{"compound": "Bi(0001) on Ta3N5(011) (pseudobrookite structure)", "method": "r2SCAN+rVV10 with HSE06 band edges", "Schottky barrier height for electrons [eV]": -0.04}
{"compound": "Ni3Sn4/Ge(100) Schottky junction", "method": "r2SCAN with HSE06 band edges", "remark": "this method failed its lab check", "Schottky barrier height for electrons [eV]": 0.68, "Schottky barrier height for holes [eV]": -0.03}
{"compound": "Rh2Sn/AlN(0001) Schottky junction", "method": "r2SCAN with HSE06 band edges", "remark": "this method failed its lab check", "Schottky barrier height for electrons [eV]": 2.51, "Schottky barrier height for holes [eV]": 3.10}
{"compound": "Mo(110)/scheelite-type PbWO4(001) interface", "method": "r2SCAN+rVV10 with HSE06 band edges", "Schottky barrier height for electrons [eV]": 1.13}
{"compound": "WN(10-10) deposited on tetragonal GeO2(100)", "method": "r2SCAN+rVV10 with HSE06 band edges", "remark": "this method failed a lab check: a barrier's change between two metals on one substrate", "Schottky barrier height for electrons [eV]": 0.03, "Schottky barrier height for holes [eV]": 3.72}
{"compound": "Si-site B at the interface of TiSi2(111) (C54 structure) with silicon (001)", "system": "areal density 1.12 × 10¹⁴ cm⁻²", "method": "HSE06", "remark": "another sort of site lies lower; a lone dopant may differ; an idealized interface; the same calculation in r2SCAN failed its lab check", "n-type Schottky barrier Φ_Bn [eV]": 0.58, "hole Schottky barrier height [eV]": 0.57}
{"compound": "PtSi on Si(111), with segregated Se", "method": "r2SCAN with HSE06 band edges", "remark": "this method failed its lab check", "Schottky barrier height for electrons [eV]": 0.34, "Schottky barrier height for holes [eV]": 0.77}
{"compound": "Mo2N on diamond(110)", "method": "r2SCAN with HSE06 band edges", "remark": "this method failed its lab check", "Schottky barrier height for electrons [eV]": 4.24, "Schottky barrier height for holes [eV]": 1.06}
{"compound": "TiSb2/InP(100) Schottky junction", "method": "r2SCAN with HSE06 band edges", "remark": "this method failed its lab check", "Schottky barrier height for electrons [eV]": 0.37, "Schottky barrier height for holes [eV]": 0.97}
{"compound": "CuMnAs(001) deposited on Ga2AsP(100) [zincblende (110)]", "method": "r2SCAN+rVV10 with HSE06 band edges", "remark": "this method failed a lab check: a barrier's change between two metals on one substrate", "Schottky barrier height for electrons [eV]": 1.15, "Schottky barrier height for holes [eV]": 0.61}
{"compound": "MoSi2(110) deposited on AgCuS(001)", "method": "r2SCAN+rVV10 with HSE06 band edges", "remark": "this method failed a lab check: a barrier's change between two metals on one substrate", "Schottky barrier height for electrons [eV]": 0.83, "Schottky barrier height for holes [eV]": 0.30}
{"compound": "Ge–a-Al0.6Ta0.4O1.9 interface", "method": "r2SCAN with hybrid band edges", "remark": "a learned potential made the glass; this method failed its lab check", "ΔE_c (Al0.6Ta0.4O1.9 relative to Ge) [eV]": 2.31, "ΔE_v (hole barrier) [eV]": 3.56}
{"compound": "MoSi2/O-terminated diamond(111) Schottky junction", "method": "r2SCAN with HSE06 band edges", "remark": "this method failed its lab check", "Schottky barrier height for electrons [eV]": 2.63, "Schottky barrier height for holes [eV]": 2.67}
{"compound": "ErAs(100) deposited on As2Te3(100)", "method": "r2SCAN+rVV10 with HSE06 band edges", "remark": "this method failed a lab check: a barrier's change between two metals on one substrate; 4f levels left out", "Schottky barrier height for electrons [eV]": 0.03, "Schottky barrier height for holes [eV]": 0.63}
{"compound": "fcc Co(111) deposited on CaI2(0001)", "method": "r2SCAN+rVV10 with HSE06 band edges", "remark": "this method failed a lab check: a barrier's change between two metals on one substrate", "Schottky barrier height for electrons [eV]": 0.88, "Schottky barrier height for holes [eV]": 3.39}
{"compound": "Zr5Si3/GaN(000-1) Schottky junction", "method": "r2SCAN with HSE06 band edges", "remark": "this method failed its lab check", "Schottky barrier height for electrons [eV]": 0.67, "Schottky barrier height for holes [eV]": 2.49}